Computed values

At the r2SCAN+rVV10 level, BiSc(BO3)2 (R-3) shows a formation energy of -2.68 eV/atom.

According to r²SCAN, delafossite AgScO2 (R-3m) has a shear modulus of 39.8 GPa and a Young's modulus of 109 GPa.

At the r²SCAN level, the (031) face of Sr2Ni8P (strontium nickel phosphide) (Amm2) shows a surface energy of 1.40 J/m2.

According to r2SCAN+U, AgCuFeO4 (silver copper iron oxide) (C2/m) has a net magnetic moment of 0.00 μB/atom.